[SCAN] VWPt6 in P-6m2, no. 187: average volume per atom = 14.5 Å³/atom
[HSE03] Ni4Zn3Al in I4/mmm, no. 139 (remark: without LO-TO splitting): highest Γ-point phonon frequency = 323 cm^-1
[HSE06+D3(BJ)] Se in C2/m, no. 12, at 1 GPa: calculated band gap = 0.42 eV [observed: Se (hexagonal, P3121) at ambient pressure: band gap = 1.74 eV (300 K)]
[DFT (PBEsol)] RbLi2YCl6 in R-3: bulk modulus = 16 GPa